Compound, Symmetry, System, Functional, Remark, Result
SnSSe, P2/m, +1% uniaxial strain along [001], PBE+D3(BJ), -, a 5.904 Å; length of lattice vector b 3.750 Å; lattice parameter c 6.555 Å; mass density 5.258 g/cc; mean nearest-neighbour distance 2.643 Å; shortest S–neighbor distance in the first coordination shell 2.609 Å
ordered AlP0.75As0.25, Cm, -, DFT-PBE, -, cell volume per atom 21 Å^3/atom
Cu5S4Te, Cm, -, DFT-PBEsol, -, formation enthalpy -0.2 eV per atom
TiRuIrAl, P4mm, -1.5% uniaxial strain along [001], PET-MAD-S 1.6 (machine-learned potential), -, cell volume per atom 14 Å^3/atom
CoFe2Ni, Pmm2, on the lattice of CoPd2Ni, DFT-PBE, doubtful, mean carrier speed at the Fermi energy 2.041 10⁵ m/s
Sc3CdB, Pm-3m, at 6 GPa, r2SCAN+rVV10, -, cell volume per atom 19 Å^3/atom
K4CoSi2O7, P-1, -, PBE+U, -, formation enthalpy -2.5 eV per atom
GaBN2, P3m1, -0.8% biaxial strain in the (0001) plane, DFT-PBEsol, -, cell volume per atom 8 Å^3/atom